DFT results

Within SevenNet-l3i5 (machine-learned potential), CoOsSb4 in #10 ((001) biaxial strain, ε = -1%) is found to have a strain energy of 1.684 meV per atom and a mean biaxial stress (tension positive) of -1.325 GPa.
Within PET-OMAD-S (machine-learned potential), a free-standing 2D crystal of SnTaTe4 (biaxial in-plane strain ε = +1%) is found to have a strain energy of 1.338 meV per atom and a mean in-plane 2D stress (positive = tensile) of 0.458 N/m.
ordered Ge0.5Si0.5O2 in #65 (uniaxially strained by +1% along [010]) was studied in rigid-ion Morse (force field), where its strain energy equals 1.275 meV per atom and its uniaxial stress σ (positive in tension) equals 4.572 GPa.
ordered ZrSe1.5S0.5 in #8 ((100) biaxial strain, ε = -0.5%) was studied in PBE+D3(BJ), where its strain energy equals 0.670 meV per atom and its mean biaxial stress (tension positive) equals -0.708 GPa.
3C-SiC in F-43m (+1.5% biaxial strain in the (110) plane) was studied in EDIP (force field), where its strain energy equals 7.095 meV per atom and its mean biaxial stress (tension positive) equals 7.194 GPa.
Within PET-OMAD-S+D3(BJ) (machine-learned potential), ZrI4 in C2/c (-2.25% biaxial strain in the (001) plane) is found to have a strain energy of 4.725 meV per atom and a mean biaxial stress (tension positive) of -1.061 GPa.
Ti2SrCaO6 in #25 (uniaxially strained by +0.75% along [100]) was studied in PBE+U, where its strain energy equals 0.444 meV per atom and its uniaxial stress σ (positive in tension) equals 1.629 GPa.
Within PET-OMAD-S+D3(BJ) (machine-learned potential), GaAl2InPAs3 in #6 ((001) biaxial strain, ε = +1.5%) is found to have a strain energy of 4.356 meV per atom and a mean biaxial stress (tension positive) of 2.026 GPa.
Within PET-OMat-S+D3(BJ) (machine-learned potential), Hf3ZrO8 in Pmm2 (+1.5% biaxial strain in the (010) plane) is found to have a strain energy of 4.210 meV per atom and a mean biaxial stress (tension positive) of 3.914 GPa.
Within PET-OMAD-S (machine-learned potential), willemite-II Si3N4 in #220 (uniaxially strained by +3% along [001]) is found to have a strain energy of 5.947 meV per atom and a uniaxial stress σ (positive in tension) of 6.770 GPa.
Within PBEsol, LiCl in P63mc (-1.6% biaxial strain in the (0001) plane) is found to have a strain energy of 1.415 meV per atom and a mean biaxial stress (tension positive) of -0.631 GPa.
Within PET-OMAD-S (machine-learned potential), ε-SnAg3 (ε_biax = +1.5% in the (001) plane, all other strains zero) is found to have a strain energy of 4.597 meV per atom and a mean biaxial stress (tension positive) of 2.566 GPa.
Within PET-MAD-S 1.6 (machine-learned potential), B8N7P in #8 (uniaxially strained by -0.8% along [100]) is found to have a strain energy of 1.052 meV per atom and a uniaxial stress σ (positive in tension) of -6.492 GPa.
Within PBE, TlI-type SnS (ε_biax = -1.5% in the (100) plane, all other strains zero) is found to have a strain energy of 2.985 meV per atom and a mean biaxial stress (tension positive) of -1.083 GPa.
ZnCoOS in #156 ((0001) biaxial strain, ε = -1.2%) was studied in MACE-MPA-0 (machine-learned potential), where its strain energy equals 1.594 meV per atom and its mean biaxial stress (tension positive) equals -1.339 GPa.
Within SevenNet-l3i5 (machine-learned potential), NbTaLi2O6 in #146 ((0001) biaxial strain, ε = +1%) is found to have a strain energy of 1.389 meV per atom and a mean biaxial stress (tension positive) of 1.986 GPa.
brookite TiO2 in #61 ((100) biaxial strain, ε = +3%) was studied in rigid-ion Morse (force field), where its strain energy equals 20.63 meV per atom and its mean biaxial stress (tension positive) equals 9.623 GPa.
SiO2 in #15 (uniaxially strained by -1.6% along [001]) was studied in BKS (force field), where its strain energy equals 0.856 meV per atom and its uniaxial stress σ (positive in tension) equals -1.333 GPa.
Within LDA, GaIn5NAs5 in #8 (uniaxially strained by -1.5% along [001]) is found to have a strain energy of 0.975 meV per atom and a uniaxial stress σ (positive in tension) of -0.846 GPa.
ZrNbO4 in #115 ((001) biaxial strain, ε = +2.4%) was studied in PBEsol, where its strain energy equals 21.55 meV per atom and its mean biaxial stress (tension positive) equals 13.35 GPa.
Zn2MgO3 in #8 (uniaxial [010] strain of +2%, laterally clamped) was studied in MACE-MPA-0 (machine-learned potential), where its strain energy equals 2.835 meV per atom and its uniaxial stress σ (positive in tension) equals 3.605 GPa.
CrMoW3N5 in #156 (uniaxially strained by -1% along [0001]) was studied in SevenNet-l3i5 (machine-learned potential), where its strain energy equals 1.683 meV per atom and its uniaxial stress σ (positive in tension) equals -5.215 GPa.
AlGa2GdO6 in #146 (uniaxially strained by +0.75% along [0001]) was studied in MACE-MPA-0 (machine-learned potential), where its strain energy equals 0.378 meV per atom and its uniaxial stress σ (positive in tension) equals 1.515 GPa.
ordered InP0.4Sb0.6 in #44 (uniaxial [010] strain of +2%, laterally clamped) was studied in LDA, where its strain energy equals 3.458 meV per atom and its uniaxial stress σ (positive in tension) equals 1.810 GPa.
ZrO2 in #137 (uniaxially strained by +1.2% along [110]) was studied in rigid-ion Morse (force field) (remark: doubtful), where its strain energy equals 3.094 meV per atom and its uniaxial stress σ (positive in tension) equals 7.476 GPa.
zinc-blende GaAs in F-43m (+2% biaxial strain in the (110) plane, other dimensions held) was studied in MACE-MPA-0 (machine-learned potential), where its strain energy equals 8.441 meV per atom and its mean biaxial stress (tension positive) equals 2.699 GPa.
Zn5CdS5Se in #156 ((11-20) biaxial strain, ε = +1%) was studied in Stillinger-Weber (force field), where its strain energy equals 1.670 meV per atom and its mean biaxial stress (tension positive) equals 1.237 GPa.
Mn3Ni2AgP3 in Amm2 (-0.8% biaxial strain in the (001) plane) was studied in MACE-MPA-0 (machine-learned potential), where its strain energy equals 0.832 meV per atom and its mean biaxial stress (tension positive) equals -1.303 GPa.
Na6PBi in P-6m2 (+2.25% biaxial strain in the (0001) plane, other dimensions held) was studied in PET-OMAD-S (machine-learned potential), where its strain energy equals 4.558 meV per atom and its mean biaxial stress (tension positive) equals 1.143 GPa.
Ti5HfN6 in #10 ((001) biaxial strain, ε = -2.4%) was studied in GFN1-xTB (tight binding), where its strain energy equals 13.44 meV per atom and its mean biaxial stress (tension positive) equals -10.62 GPa.
Within LDA, BaCaTi2O6 in P4/mmm (-1.2% biaxial strain in the (110) plane) is found to have a strain energy of 4.511 meV per atom and a mean biaxial stress (tension positive) of -5.075 GPa.
Fe2LaAsN in #63 ((100) biaxial strain, ε = +2%) was studied in MACE-MPA-0 (machine-learned potential), where its strain energy equals 4.220 meV per atom and its mean biaxial stress (tension positive) equals 2.200 GPa.